First-principles data

chalcopyrite ZnGeP2 (I-42d), Be substituting for Ge, 1 in 10 by r²SCAN => lattice parameter along the a axis 5.407 Å, unit cell dimension c 10.73 Å, avg. dopant–NN distance (4 neighbors) 2.182 Å, relative variation of the volume per atom -1.465 %
bixbyite Sc2O3 by r²SCAN => lattice parameter along the a axis 9.836 Å; vs measured: a = 9.844 Å (bixbyite)
Li2PtH6 (Fm-3m), Bi_Pt center, 1 in 8 by r²SCAN => lattice parameter along the a axis 6.806 Å, avg. dopant–NN distance (6 neighbors) 1.955 Å, relative variation of the volume per atom 5.214 %
K4CdCl6 (R-3c), Zn_Cd center, 1 in 4 by GGA-PBEsol => lattice parameter along the a axis 11.93 Å, unit cell dimension c 14.75 Å, avg. dopant–NN distance (6 neighbors) 2.485 Å, relative variation of the volume per atom -1.072 %
chalcopyrite AgInS2 (I-42d), Nb_In center, 1 in 10 by r²SCAN => lattice parameter along the a axis 5.878 Å, unit cell dimension c 11.36 Å, avg. dopant–NN distance (4 neighbors) 2.406 Å, relative variation of the volume per atom -0.350 %
AlB2As3 (I-4m2), Pb_Al center, 1 in 9 by r²SCAN => lattice parameter along the a axis 3.568 Å, unit cell dimension c 15.80 Å, avg. dopant–NN distance (4 neighbors) 2.608 Å, relative variation of the volume per atom 1.368 %
MnAu3Al2 (C2/m), Mo_Mn center, 1 in 6 by GGA-PBEsol (remark: not the ground state; doubtful) => lattice parameter along the a axis 4.356 Å, lattice parameter b 13.18 Å, unit cell dimension c 6.587 Å, avg. dopant–NN distance (14 neighbors) 2.921 Å, relative variation of the volume per atom 0.178 %
CoSe2 (Fd-3m) by GGA-PBEsol => lattice parameter along the a axis 9.554 Å, D_calc 6.608 g/cm³, ⟨d_NN⟩ 2.336 Å, minimum atomic pair distance r_min 2.336 Å; vs measured: CoSe2 (Pa-3): density 7.1618 g/cm³ (300 K)
Sc5Ru4Ga (P4/mmm) by r²SCAN => lattice parameter along the a axis 3.238 Å, unit cell dimension c 16.01 Å
K2TeS3 (P21/c), Nb substituting for Te, 1 in 4 by r²SCAN => lattice parameter along the a axis 6.472 Å, lattice parameter b 8.786 Å, unit cell dimension c 14.61 Å, avg. dopant–NN distance (3 neighbors) 2.279 Å, relative variation of the volume per atom -2.958 %
Sc4GaN3 (P63/mmc), W_Sc center (3-fold site), 12.5% W by r²SCAN => lattice parameter along the a axis 3.163 Å, unit cell dimension c 24.18 Å, avg. dopant–NN distance (3 neighbors) 2.167 Å, relative variation of the volume per atom -3.240 %
Na3InCl6 (R3), Hg substituting for Na (site 3 of 3), 1 in 9 by HSE06 => lattice parameter along the a axis 6.943 Å, unit cell dimension c 18.60 Å, avg. dopant–NN distance (6 neighbors) 3.041 Å, relative variation of the volume per atom 1.740 %